Compound & Symmetry & System & Functional & Lowest zone-center optical phonon frequency (negative if imaginary) [cm-1] \\
\hline
ScInSe2 & P63/mmc & -2% biaxial strain in the (0001) plane & DFT-HSE06 & 36.40 \\
orthorhombic MgSiPBi & I2_12_12_1, No. 24 & - & BEEF-vdW & 59.08 \\
tetragonal VIr2Rh & P4/mmm, No. 123 & - & optB88-vdW & 107.5 \\
rhombohedral Sc2SiTe & R-3m, No. 166 & (10-10) plane strained biaxially by +1% & DFT-r2SCAN & 127.8 \\